- BeCd3S4 (P-43m): DFT-r2SCAN energy of formation -0.88 eV per atom